Computed values

When NH₃(ads) on Ru(101̄1) (0.93 nm² cell) is calculated with r2SCAN+rVV10//rev-vdW-DF2, the mean adsorption energy (per adsorbate, negative for favorable adsorption) at a surface density of 1.1 nm⁻² is -1.32 eV, the mean adsorption energy (per adsorbate, negative for favorable adsorption) at a surface density of 2.2 nm⁻² is -1.24 eV, the mean adsorption energy (per adsorbate, negative for favorable adsorption) at a surface density of 3.2 nm⁻² is -1.15 eV, the mean adsorption energy (per adsorbate, negative for favorable adsorption) at a surface density of 4.3 nm⁻² is -1.05 eV, the mean adsorption energy (per adsorbate, negative for favorable adsorption) at a surface density of 5.4 nm⁻² is -0.94 eV and the mean adsorption energy (per adsorbate, negative for favorable adsorption) at a surface density of 6.5 nm⁻² is -0.85 eV.